| Crystal | Space group | System | Theory | Calculated bandgap energy [eV] |
|---|---|---|---|---|
| Na3In3SeS5 | P31m | under 1 GPa | GW (G0W0 from HSE06) | 3.33 |
| HfPt2Se6 | R-3 | on the lattice of HfPt2S6 | r²SCAN+D3(BJ)-ATM | 0.68 |